DFT results

barium yttrium oxide (BaY₂O₄) [Cmcm] was studied in r²SCAN, where its mean onsite force constant of the barium atoms equals 123 N/m, its mean onsite force constant of the yttrium atoms equals 226 N/m and its mean onsite force constant of the oxygen atoms equals 130 N/m.
Within r2SCAN+U, KMo₅O₁₃ [P2₁] is found to have a mean onsite force constant of the potassium atoms of 31 N/m, a mean onsite force constant of the molybdenum atoms of 468 N/m and a mean onsite force constant of the oxygen atoms of 207 N/m.